At the r²SCAN+rVV10 level, the band of the C-C stretch of CH bonded to two C and Hf (the lower in wavenumber of 2 such; one mode per cell) at the reacting site before the step O-Hf(C5H5)(NMe2)(OH)* + H2O → O-Hf(C5H5)(OH)2* + HNMe2 (earlier: HfCp(NMe2)3 binds at O-H and loses NMe2 as HNMe2, then H2O replaces the grafted group's NMe2 with OH, releasing HNMe2) on (101) surface of α-cristobalite SiO₂ with 4.9 Q³ silanols/nm² (1.6 nm² supercell) (remark: such values missed their lab check in r2SCAN+rVV10) shows a harmonic frequency of 1147 cm-1 and a harmonic wavenumber after deuteration (H → D) of 1088 cm-1. At the PBEsol level, the band of the rock of NH2 bonded to Ga (2 modes per cell) at the reacting site before the step N-H* + SiMe3(NMe2) → N-SiMe3* + HNMe2 on (10-10) surface of GaN with one NH₂ group bonded to each outermost gallium and one hydrogen atom to each outermost nitrogen (1.0 nm² supercell) shows a harmonic vibrational frequency (intensity-weighted average) of 841 cm-1.